Computed values

ZnAlON [No. 24]
functional: r2SCANh
calculated band gap: 3.1 eV

KNaS [No. 62]
functional: r2SCAN meta-GGA
modulus of elasticity in shear: 17 GPa
Young's modulus of elasticity: 42 GPa

Cu2Zn3(AsO4)3 [C2/c]
functional: r2SCAN+U
formation energy: -1.4 eV/atom

Cs$_{2}$TlIBr$_{2}$ [No. 164]
functional: r2SCAN meta-GGA
net magnetization: 0.0 Bohr magnetons per atom